compound	system	theory	remark	zirconium 3d5/2 core-electron binding energy shift (ΔCEBE) from the same level in the substrate [eV]	initial-state component of the Zr 3d5/2 binding energy shift with respect to the substrate line [eV]	relaxation contribution to the Zr 3d5/2 chemical shift with respect to the substrate peak [eV]
clean m-ZrO2(-111)	surface Zr atom (bonded to 6 O, and to O of the adsorbate; 1.1 Å below the adsorbate-free surface's top heavy atom; one of 2 alike) beside the adsorbed product of the step MoO2Cl2 → MoO2Cl* + Cl*, surface coverage 0.75 nm⁻²	r²SCAN ΔSCF on r²SCAN+rVV10 geometries	its lab check passed, but had no case like this; the product may have lower forms; less sure for a transition metal in a compound	-0.09	-0.16	0.07